DFT results

PBEsol+D3(BJ) predicts that an iodine dopant on a sulfur site (IS) (site 4 of 4) in 8H-zinc sulfide (3.12% I doping) (remark: doubtful: the moment doesn't fit the electron count, so bands are partly filled on this k-mesh) has a net spin magnetic moment per cell of 0.737 Bohr magnetons and a highest spin moment of any atom of 0.093 Bohr magnetons.

r2SCAN+rVV10 gives IrRuO$_{4}$ in I4$_{1}$md, tetragonal a mean atomic volume of 10.4 Å³/atom.